[ωB97M-V//PBE0-D3(BJ)] gaseous VCl: energy of the broken-symmetry triplet relative to the quintet = 51.6 kJ/mol